DFT results

PBEsol + transition-state theory with r²SCAN vibrations predicts that Al3 Ni2 [P-3m1] (Al excess of 0.2 at.%) (remark: the same calculation in r2SCAN missed its lab check on diffusion in compounds; leaves out a mechanism that could be faster; a lower path may exist) has a Arrhenius activation energy at 300 °C of the net-transport (not tracer) diffusivity of Ni (along c) of 2.94 eV, a log10 of the net-transport (not tracer) diffusivity of Ni in cm²/s at 100 °C (along c) of -41.9, a log10 of the net-transport (not tracer) diffusivity of Ni in cm²/s at 300 °C (along c) of -28.2 and a log10 of the net-transport (not tracer) diffusivity of Ni in cm²/s at 400 °C (along c) of -24.3.
PBEsol + transition-state theory with r²SCAN vibrations predicts that Al3 Ni5 [Cmmm] (off-stoichiometric with 0.2 at% extra Ni, axes chosen so that a < b) (remark: the same calculation in r2SCAN missed its lab check on diffusion in compounds; a lower path may exist) has a Arrhenius activation energy at 300 °C of the net-transport (not tracer) diffusivity of Ni (along b) of 2.57 eV, a log10 of the net-transport (not tracer) diffusivity of Ni in cm²/s at 100 °C (along b) of -35.6, a log10 of the net-transport (not tracer) diffusivity of Ni in cm²/s at 300 °C (along b) of -23.4 and a log10 of the net-transport (not tracer) diffusivity of Ni in cm²/s at 400 °C (along b) of -20.1.
RPBE + transition-state theory with r²SCAN vibrations gives dinickel silicide [Pnma] (Si excess of 0.2 at.%) (remark: the same calculation in r2SCAN missed its lab check on diffusion in compounds; a lower path may exist) a Arrhenius activation energy at 300 °C of the net-transport (not tracer) diffusivity of Ni (along c) of 0.99 eV, a log10 of the net-transport (not tracer) diffusivity of Ni in cm²/s at 100 °C (along c) of -17.3, a log10 of the net-transport (not tracer) diffusivity of Ni in cm²/s at 300 °C (along c) of -12.5 and a log10 of the net-transport (not tracer) diffusivity of Ni in cm²/s at 400 °C (along c) of -11.2.
PBEsol + transition-state theory with r²SCAN vibrations gives NiSi2 [Fm-3m] (stoichiometric crystal) (remark: the same calculation in r2SCAN missed its lab check on diffusion in compounds; which defect holds an off-stoichiometry is unsure; leaves out a mechanism that could be faster) a Arrhenius activation energy at 300 °C of the net-transport (not tracer) diffusivity of Ni of 2.99 eV, a log10 of the net-transport (not tracer) diffusivity of Ni in cm²/s at 100 °C of -39.1, a log10 of the net-transport (not tracer) diffusivity of Ni in cm²/s at 300 °C of -25.1 and a log10 of the net-transport (not tracer) diffusivity of Ni in cm²/s at 400 °C of -21.2.
r²SCAN + transition-state theory with r²SCAN vibrations gives Al3Ni [Pnma] (stoichiometric crystal) (remark: this method missed its lab check on diffusion in compounds; leaves out a mechanism that could be faster; a lower path may exist) a Arrhenius activation energy at 300 °C of the net-transport (not tracer) diffusivity of Ni (along b) of 1.99 eV, a log10 of the net-transport (not tracer) diffusivity of Ni in cm²/s at 100 °C (along b) of -28.3, a log10 of the net-transport (not tracer) diffusivity of Ni in cm²/s at 300 °C (along b) of -18.9, a log10 of the net-transport (not tracer) diffusivity of Ni in cm²/s at 400 °C (along b) of -16.3, a prefactor of the net-transport (not tracer) diffusivity of Ni (along b) of 0.04 cm²/s and an activation volume of the net-transport (not tracer) diffusivity of Ni (along b) of 0.35 atomic volumes.
r²SCAN + transition-state theory with r²SCAN vibrations gives nickel monoaluminide [Pm-3m] (exactly stoichiometric) (remark: this method missed its lab check on diffusion in compounds; a lower path may exist) a Arrhenius activation energy at 300 °C of the net-transport (not tracer) diffusivity of Ni of 3.50 eV, a log10 of the net-transport (not tracer) diffusivity of Ni in cm²/s at 100 °C of -47.3, a log10 of the net-transport (not tracer) diffusivity of Ni in cm²/s at 300 °C of -30.8, a log10 of the net-transport (not tracer) diffusivity of Ni in cm²/s at 400 °C of -26.3, a prefactor of the net-transport (not tracer) diffusivity of Ni of 0.9 cm²/s and an activation volume of the net-transport (not tracer) diffusivity of Ni of 0.97 atomic volumes.
PBEsol + transition-state theory with r²SCAN vibrations predicts that Ni3Si [Pm-3m] (0.2 at.% excess Ni) (remark: the same calculation in r2SCAN missed its lab check on diffusion in compounds) has a Arrhenius activation energy at 300 °C of the net-transport (not tracer) diffusivity of Ni of 3.04 eV, a log10 of the net-transport (not tracer) diffusivity of Ni in cm²/s at 100 °C of -40.8, a log10 of the net-transport (not tracer) diffusivity of Ni in cm²/s at 300 °C of -26.5 and a log10 of the net-transport (not tracer) diffusivity of Ni in cm²/s at 400 °C of -22.5.
RPBE + transition-state theory with r²SCAN vibrations gives nickel monosilicide [Pnma] (exactly stoichiometric) (remark: the same calculation in r2SCAN missed its lab check on diffusion in compounds; a lower path may exist) a Arrhenius activation energy at 300 °C of the net-transport (not tracer) diffusivity of Ni (along a) of 3.07 eV, a log10 of the net-transport (not tracer) diffusivity of Ni in cm²/s at 100 °C (along a) of -41.8, a log10 of the net-transport (not tracer) diffusivity of Ni in cm²/s at 300 °C (along a) of -27.4 and a log10 of the net-transport (not tracer) diffusivity of Ni in cm²/s at 400 °C (along a) of -23.3.